Calculated properties

cubic IrMoTa2 in Fm-3m (cell parameters taken from Ta2NbIr) was studied in DFT-HSE06, where its lowest zone-center optical phonon frequency (negative if imaginary) equals 128.7 cm-1. Within SCAN+rVV10, hexagonal GaN2SnTi4 in P-6m2 (remark: doubtful: it includes the strain energy of another functional's geometry) is found to have an E_form of -1.31 eV per atom. rhombohedral Bi2Te3 (-2.4% uniaxial strain parallel to [1-100]) was studied in r2SCAN+D3(BJ), where its lattice parameter a equals 4.322 Å, its cell parameter along the c axis equals 31.67 Å, its D_calc equals 7.669 g cm⁻³, its mean NN distance equals 3.081 Å, its shortest bond length from Bi to its first coordination sphere equals 3.041 Å and its first-shell Bi bond distance (max.) equals 3.250 Å. In experiments on unstrained Bi2Te3 (R-3m), the density is 7.7 g/cm³ (300 K). In experiments on unstrained Bi2Te3 (trigonal, layered, R-3m), a = 4.38, c = 30.36 Å. Within DFT (LDA), ZnPbPAs in R3m (remark: without LO-TO splitting) is found to have a maximum zone-center phonon frequency (no LO-TO splitting) of 307 cm-1.